DFT results

[DFT (r2SCAN)] non-crystalline In-Zn oxide of metal composition In:Zn = 5:1, O atom (bonded to 4 In at 2.14 to 2.28 Å), defect-free, quenched sample 4 (remark: such values missed their lab check; a learned potential made the glass; the sign means little, as η is near 1): ¹⁷O QCC (C_Q) = -1.60 MHz, electric-field-gradient (EFG) asymmetry η = 0.96
[DFT (r2SCAN)] amorphous Ga-Zn oxide (Ga:Zn = 2:1), O atom (bonded to 2 Ga and 1 Zn; 2.62 Å from the defect) at an O vacancy holding one H (charge +1; as H on metal; the missing O was bonded to 2 Ga and 1 Zn; nearest metals Ga at 1.6 Å, Zn at 2.4 Å, Ga at 2.4 Å, Ga at 3.1 Å and Ga at 3.1 Å) (remark: such values missed their lab check; a learned potential made the glass): ¹⁷O QCC (C_Q) = 5.63 MHz, electric-field-gradient (EFG) asymmetry η = 0.62
[LAK on r²SCAN geometries] non-crystalline In-Zn oxide of metal composition In:Zn = 2:1, O atom (bonded to 2 In and 2 Zn; 2.70 Å from the defect) at interstitial H (charge -1; as a hydroxyl; nearest metals Zn at 2.4 Å, In at 2.5 Å, Zn at 2.6 Å, In at 2.8 Å and In at 3.1 Å) (remark: such values missed their lab check; a learned potential made the glass; metals trap two of the electrons, and in HSE06 such forms are almost never as stable as charge +1; includes a lasting rearrangement of the glass): ¹⁷O QCC (C_Q) = 1.78 MHz
[DFT (r2SCAN)] non-crystalline In-Zn oxide of metal composition In:Zn = 1:2, O atom (bonded to 2 In and 2 Zn; 2.73 Å from the defect) at an O vacancy holding two H (charge 0; as two H on metals; the missing O was bonded to 2 In and 2 Zn; nearest metals In at 2.1 Å, Zn at 2.2 Å, Zn at 2.4 Å, In at 2.8 Å and Zn at 3.0 Å) (remark: such values missed their lab check; a learned potential made the glass; includes a lasting rearrangement of the glass): ¹⁷O QCC (C_Q) = 2.16 MHz, electric-field-gradient (EFG) asymmetry η = 0.71